First-principles data

Within r²SCAN+rVV10, the reaction Ru(dmbd)(CO)2* + H2 → Ru(dmbd)(CO)(H2)* + CO (with the co-reactant's H-H bond parted) on amorphous Si3N4 with 4.3 NH2 and 4.3 NH per nm², carrying the product of Ru(dmbd)(CO)3 → Ru(dmbd)(CO)2* + CO (lateral cell area: 1.16 nm²) (remark: its edge-sharing tetrahedra may be unusually reactive; one patch of a glass that a learned potential made; the slab has a lower form) is found to have a length of the new Ru-H bond in the product of 1.63 Å.
The reaction Ru(CO)3(dmbd·H)* + H2 → Ru(CO)2(dmbd·H)(H2)* + CO on methylated amorphous SiO2 (a model of SiOCH), with 2.8 Si-CH3 and 1.4 OH per nm², carrying the product of O-H* + Ru(dmbd)(CO)3 → O-Ru(CO)3(dmbd·H)* (lateral cell area: 1.45 nm²) was studied in r²SCAN+rVV10 (remark: one patch of a glass that a learned potential made; the slab may have a lower form), where its length of the new Ru-H bond in the product equals 1.81 Å.